Calculated properties

Crystal; Space group; System; Functional; Remark; Result
GaN(10-10), with one F on each top Ga and one H on each top N; -; "C atom (in C3H9Si; bonded to 3 H and Si; one of 3 alike) of reacted SiMe3Cl (split into C3H9FSi (with F from the slab, with no bond to the surface) and Cl (on Ga)), surface coverage 1.01 nm⁻²"; PBEsol ΔSCF on r2SCAN+rVV10 geometries; "not checked against measurements; other products may be lower"; C 1s XPS chemical shift vs. C bonded to 3 H and one Si in gas-phase TMCS -0.30 eV
purple gold (AuAl2); Fm-3m, #225; vacancy-assisted copper migration, substitutional on the Al site, paired with V_Al; r2SCAN meta-GGA; "not checked against measurements; an upper bound; activation energies built on it missed their lab check"; "barrier to long-range 3D migration 1.06 eV; energy of the highest solute–vacancy exchange transition state above the lowest-energy solute–vacancy pair 0.59 eV"
Ga-Zn-O in the amorphous phase (Ga:Zn at. ratio 5:1); -; O atom (bonded to 3 Ga at 1.80 to 1.88 Å), sample 4, generated by quenching, no defect introduced; r2SCAN meta-GGA; "such values missed their lab check; a learned potential made the glass"; "¹⁷O NMR quadrupolar coupling parameter C_Q 4.61 MHz; quadrupolar asymmetry 0.56"
Ga-Zn-O in the amorphous phase (Ga:Zn at. ratio 1:2); -; "Ga atom (bonded to 4 O; 3.90 Å from the defect) at an O vacancy holding one H (charge -1; as H on metal; the missing O was bonded to 1 Ga and 2 Zn; nearest metals Zn at 1.3 Å, Zn at 2.0 Å, Ga at 2.7 Å, Ga at 3.2 Å and Ga at 3.4 Å)"; r2SCAN meta-GGA; "not checked against measurements; a learned potential made the glass; metals trap two of the electrons, and in HSE06 such forms are almost never as stable as charge +1; without the cell's charged background, about 0.2 eV higher per unit of positive charge; with the core hole its sign may differ"; "initial-state contribution to the Ga 1s binding energy shift from the average over Ga atoms in the defect-free film -0.16 eV; ΔEB(Ga 1s, initial state) with respect to the same site in the defect-free cell 0.08 eV"
In-Zn-O in the amorphous phase (In:Zn at. ratio 1:2); -; "O atom (bonded to 1 In and 3 Zn; 3.43 Å from the defect) at interstitial H (charge -1; as a hydroxyl; nearest metals Zn at 2.5 Å, Zn at 2.7 Å, In at 2.8 Å, Zn at 2.8 Å and In at 3.1 Å)"; LAK on r2SCAN geometries; "such values missed their lab check; a learned potential made the glass; it may ionize in a larger cell; metals trap two of the electrons, and in HSE06 such forms are almost never as stable as charge +1; includes a lasting rearrangement of the glass"; ¹⁷O NMR quadrupolar coupling parameter C_Q -1.16 MHz
substitutional Zr–V_Ru pair diffusion along the Σ3 (112)[1-10] symmetric tilt grain boundary in CsCl-type RuAl; -; -; DFT (PBEsol); not checked against measurements; segregation energy relative to the same defect in bulk RuAl (negative = favourable) -1.21 eV
Cl atom adsorbed on Rh(111) at an AlCl precoverage of 9.9 nm⁻²; -; surface cell area 1.01 nm²; r2SCAN+rVV10//rev-vdW-DF2; "the same calculation in rev-vdW-DF2 missed its lab check on clean surfaces; the layer rearranges into a higher form than its reference, and a lower one may exist; the slab's lower magnetic state isn't used"; "adsorption energy E_ads (negative = bound) -1.86 eV; ΔE_ads relative to the clean surface (positive = weaker adsorption) 1.95 eV"
H/Ge(111) surface, H-covered everywhere but the reaction site; -; reaction F* + H* → HF(g) (recombinative desorption) at two neighbouring top atoms (Ge-F and Sn-H), 1.25 nm² surface cell; RPBE//r2SCAN+rVV10; r2SCAN+rVV10 missed its lab check on barriers; "activation energy barrier (Ea) 1.36 eV; reverse activation energy from the adsorbed products 0.46 eV; effective energy barrier including the desorption step (largest climb from any state to any later state) 1.36 eV"
aqueous cleavage of the Si-O bond of Si(OH)2-O in the ring Si(OH)2O(SiH2O) (a cluster model of strained SiO2) by two HF; -; 3 additional explicit water molecules, 1 M preassociated etchant, alternative associative pathway, not the lowest path found; PBE0-D3(BJ)/SMD//B3LYP-D4; this method missed its lab check; Gibbs free energy of activation ΔG‡ at 25 °C for the greatest climb from the reactants or any previously reached minimum 39.6 kJ/mol
a-InGaZnO4 at a low density of 5.24 g/cm³; -; "O atom (neighbours Ga at 1.84 Å (which has 4 O), Zn at 1.99 Å (4 O), In at 2.11 Å (5 O), In at 2.61 Å (4 O); 3.28 Å from the defect) at an O vacancy with one H 2.6 Å away (charge -1; as H on metal; the missing O was bonded to 2 In and 2 Zn; the metals nearest to the vacant site are In at 1.6 Å, In at 2.0 Å, Zn at 2.2 Å, Zn at 2.3 Å and Ga at 3.4 Å)"; r2SCAN ΔSCF; "not checked against measurements; a learned potential made the glass; metals trap two of the electrons, and in HSE06 such forms are almost never as stable as charge +1; without the cell's charged background, about 0.2 eV higher per unit of positive charge"; XPS chemical shift ΔEb of the O 1s level relative to its mean in the defect-free film -0.44 eV
ordered GeSe0.25S0.75; P-1, #2; phosphorus-for-germanium substitution (P_Ge), ordered alloy, Wyckoff 2i, site coordination 2 S + 1 Se, d_avg = 2.47 Å; r2SCAN+rVV10; -; "minimum P–S interatomic distance in charge state -1 2.15 Å; P off-site displacement, q = -1 0.84 Å"
reaction Hf(CH3)2(Cp)* → Hf(CH3)(Cp)* + CH3* on Hf/N-terminated HfN(100); -; -; harmonic transition-state theory on r2SCAN+rVV10//rev-vdW-DF2; "the same calculation in rev-vdW-DF2 missed its lab check on barriers; the saddle has no imaginary mode on a rigid slab"; "log10 of the forward rate constant in s⁻¹ at 200 °C 5.6; log10 of the forward rate constant in s⁻¹ at 300 °C 6.8; log10 of the forward rate constant in s⁻¹ at 400 °C 7.7; log10 of the reverse rate coefficient in s⁻¹ per surface site at 300 °C, for unit coverages of the reacting species 6.3"
amorphous InGaZn4O7 capped with amorphous HfO2; -; "Ga atom (bonded to 3 O at 1.76 to 1.80 Å; 1.8 Å from the defect's centre; 2.7 Å into the amorphous InGaZn4O7 from the interface) at an O vacancy (charge +2; 2.0 Å into the amorphous InGaZn4O7 from the interface) in a stack"; PBEsol ΔSCF on HSE06 geometries; "atoms' shifts narrowly missed their lab check; one small model of the interface; includes a wider rearrangement of the stack; atoms move off their sites"; "ΔBE(Ga 2p) vs. the interior mean of defect-free amorphous InGaZn4O7 0.57 eV; initial-state term of the Ga 2p XPS chemical shift, measured from the mean peak position within the amorphous InGaZn4O7 layer of the model without the defect 0.66 eV; Ga 2p binding energy shift arising from final-state effects, relative to the average line inside the amorphous InGaZn4O7 in the absence of the defect -0.09 eV"
B3 aluminum arsenide; -; migration of the ruthenium interstitial, path: the lowest for long-range travel, charge 0; r2SCAN meta-GGA; not checked against measurements; "lowest principal component of the activation elastic dipole tensor, transition state minus the orientation average of the ground state (positive if the crystal expands) 2.0 eV; intermediate principal value of the saddle-point elastic dipole tensor relative to the orientation-averaged ground state (positive = expansive) 4.4 eV; maximum eigenvalue of the elastic dipole difference P_saddle − ⟨Pgs⟩, with ⟨ ⟩ the average over orientations (positive = expansive) 5.5 eV"
an O vacancy near the interface of amorphous HfO2 on amorphous Al2O3; -; 3.0 Å into the amorphous HfO2 from interface 1, at a site bonded to 3 Hf; HSE06 hybrid DFT; "one site in one model; not converged with the cell's size; a lower structure may be missing; this method missed its lab check; includes rebonding"; configuration-coordinate difference ΔQ between the +2 and 0 charge states 27.9 amu^½ Å
a-InGaZnO (In:Ga:Zn = 5:1:6); -; "Zn atom (neighbours O at 1.83, 1.90 and 1.91 Å; nearest metal Ga at 2.82 Å; 2.56 Å from the defect) at an O vacancy (charge +2; the missing O was bonded to 4 Zn; nearest metals Zn at 2.5 Å, Zn at 2.6 Å, Zn at 2.6 Å, Zn at 2.9 Å and Zn at 3.0 Å)"; HSE06 ΔSCF on r2SCAN geometries; "not checked against measurements; a learned potential made the glass; without the cell's charged background, about 0.2 eV higher per unit of positive charge"; XPS chemical shift ΔEb of the Zn 2p level relative to its mean in the defect-free film 0.71 eV
α-In2Se3-type Ga2SeTe2 QL, atomic order Se-Ga-Te-Ga-Te (bottom first); -; a polar AbBaC stacking with its lattice relaxed independently, compared with the polar form whose tetrahedral metal is at the bottom; r2SCAN meta-GGA; "not checked against measurements; rough, as the gap is nearly or fully closed; the gap closes away from the polar form, so it's sensitive to the k-mesh; the polar form is unstable"; energy relative to the polar form 0.21 meV per 5-atom cell
chlorinated α-Al2O3(0001), with 5.1 terminal Cl and 5.1 bridging OH per nm²; -; "Zr atom (in C6H18N3Zr; bonded to 3 N, and to O and Cl of the surface) of the adsorbed product of the step O-H* + Zr(NMe2)4 → O-Zr(NMe2)3* + HNMe2, coverage 0.73 per nm²"; r2SCAN+rVV10; the product may have lower forms; "shortest Zr–N bond length 2.00 Å; longest Zr–N bond length 2.29 Å; zirconium–oxygen bond distance to the surface 2.48 Å; zirconium–chlorine bond distance to the surface 2.61 Å; height h above the top non-H atom of the adsorbate-free slab 0.1 Å"
Si–O bond cleavage by aqueous H2F3⁻ in the low-k organosilicate cluster model Si(CH3)2(OH)-OSi(OH)3; -; 3 additional explicit waters, etchant concentration 1 mol/L, associative mechanism, alternative to the lowest-energy path located; ωB97M-V/SMD//B3LYP-D4; this method missed its lab check; Gibbs free energy of activation ΔG‡ at 25 °C for the greatest climb from the reactants or any previously reached minimum 69.3 kJ/mol
zinc-blende ZnSe; F-43m; Sc on Zn's site; r2SCAN with HSE06 band edges; "a further charge may be stable; this method missed its lab check"; "most positive thermodynamically stable charge state 1 e; lowest charge state that is stable 0.00 e"
Co substituting for Rh at the Σ3 (112)[1-10] symmetric tilt grain boundary in RhAl with the CsCl structure; -; Γ = 1/0.87 atoms/nm²; r2SCAN meta-GGA; not checked against measurements; "change in ideal work of separation per segregant atom, Rice-Wang thermodynamic model, segregant remaining at its as-fractured site (negative if embrittling) 0.27 eV; change in work of separation per area, solute retained at the site exposed by cleavage 0.05 J m-2; segregation energy at the free surface without solute redistribution after cleavage, zero at a substitutional site in bulk RhAl (negative = segregates) 0.10 eV"
single Cu adatom on the Ta_0.75Mn_0.25 top layer of Ta(110); -; -; r2SCAN+rVV10; "not checked against measurements; the clean slab's structure differs between functionals; the added element's arrangement is assumed"; "lowest-barrier direction's hop activation energy 0.536 eV; activation energy for adatom exchange with a surface atom 1.338 eV"
diamond-cubic Ge; Fd-3m; As on Ge's site next to In on Ge's site, in its lowest form at each charge; HSE06 hybrid DFT; -; "algebraically smallest eigenvalue of Pij, the elastic dipole tensor, in the 0 charge state (positive if the crystal expands) 4.9 eV; intermediate principal elastic dipole component, charge 0 (sign convention: positive = expansive) 5.5 eV; largest eigenvalue of the defect force-dipole tensor at charge 0 (positive when the defect expands the lattice) 5.5 eV"
clean hexagonal La2O3(0001); -; ordered monolayer of the carboxylic acid C9H18O2 (R-COOH → RCOO* + H*, R = octyl, H* on a surface anion), 4.99 × 10¹⁴ molecules/cm², 2 per cell; r2SCAN+rVV10 on rev-vdW-DF2 geometries; "not checked against measurements; includes a rearrangement of the surface"; ΔE_rxn per molecule (vs uncoated surface + gas, negative if favourable) -2.50 eV
interstitial H in the GeO2/Ge(001) interface region; -; 2.5 Å into the Ge from interface 2, bonded to 1 O at charge +1, bonded to 1 Ge at charge -1, Fermi level at the VBM of Ge, against H2 molecules; r2SCAN meta-GGA; "one site in one model; includes a wider rearrangement of the stack; not checked against measurements"; "ΔHf (q = 0) 1.35 eV; ΔHf (q = -1) 1.32 eV"
bixbyite indium(III) oxide; -; oxygen–titanium defect pair (O_i–Ti_In), charge +2, spin 1/2, on the In site with 6 O at a mean 2.19 Å, about C1 symmetry, nucleus: In with 6 O at 2.09 to 2.27 Å, 2.27 Å from the atom with the most spin; HSE06 hybrid DFT; the isotropic part lacks core polarization; "Fermi contact hyperfine parameter a of ¹¹⁵In -19.6 MHz; b(¹¹⁵In) (A∥ = a + 2b) 0.68 MHz"
Sn at an Ru site in a-Ru80P20; -; site-averaged; RPBE on r2SCAN geometries; "not checked against measurements; a learned potential made the glass; sites were chosen for an easy hop of the host's atom"; binding energy with an adjacent ruthenium vacancy, positive when binding is favorable 0.53 eV
polar orthorhombic (Pca21) Hf0.5Zr0.5O2 with Ce on 12.5% of the cation sites; -; clamped to the polar phase's (001) plane at -2% biaxial strain, in its own lowest orientation, one quasi-random Hf14Zr14Ce4O64 cell; HSE06 on r2SCAN+rVV10 geometries; not checked against measurements; calculated band gap (counting any defect levels) 3.92 eV
a shorted capacitor of tetragonal (P4mm) PbZr0.5Ti0.5O3 (001) between O-ended RuO2(101) electrodes; -; 11 cation planes thick, ending in (Zr,Ti)O2, ordered alloy, rutile RuO2 strained to fit the film, abrupt single-domain model; PBEsol on r2SCAN+rVV10 geometries; "the same calculation in r2SCAN+rVV10 missed its lab check; the electrode is strained by up to 5.5%; an electrode reconstructed; sensitive to spin; includes any change in the interface's bonding"; change in electron Schottky barrier height on polarization reversal (P away from minus toward the electrode) 1.04 eV
amorphous In3GaZn2O8 capped with amorphous Al2O3; -; "O atom (bonded to 1 Zn at 1.84 Å, 1 Ga at 1.86 Å and 1 In at 2.17 Å; 3.8 Å from the defect's centre; 1.8 Å into the amorphous In3GaZn2O8 from the interface) at an In vacancy with added 2 H (charge -1; 2.0 Å into the amorphous In3GaZn2O8 from the interface) in a stack"; HSE06 hybrid DFT; one small model of the interface; ground-state intrinsic atomic orbital charge q_IAO of O -0.99 e
BiSbTe3; P2/m, #10; barium-for-bismuth substitution (Ba_Bi), ordered alloy; DD-RSH-CAM; -; "minimum Ba–Te interatomic distance in charge state -1 3.32 Å; Ba off-site displacement, q = -1 0.10 Å"
m-zirconium dioxide; -; osmium-for-zirconium substitution (Os_Zr), net charge +2, spin quantum number 1, approx. C1 local symmetry; DD-PBE0 on HSE06 geometries; -; "sum of O atomic spin populations 0.65 electrons; sum of Os atomic spin populations 1.33 electrons; sum of Zr atomic spin populations 0.02 electrons"